Compound, Case, Functional, Remark, Log10 of the uptake rate on Ru(0001) over that on SiOCH (250 °C)
"bare Ru(0001) versus methylated amorphous SiO2 (a model of SiOCH), with 2.8 Si-CH3 and 1.4 OH per nm²", "initial uptake of bis(ethylcyclopentadienyl)ruthenium after the inhibitor C6H6 (100 Pa; a full layer wherever it stays), under 10 Pa of precursor", transition-state theory on r2SCAN+rVV10 (no better than guessing on published processes), "this method missed its lab check on sticking probabilities; first steps on ideal surfaces, not a film's selectivity; one patch of a glass that a learned potential made; the slab may have a lower form; this approach missed its lab check on selectivity; uptake on Ru(0001) is rough; uptake on SiOCH may be too high", 6.4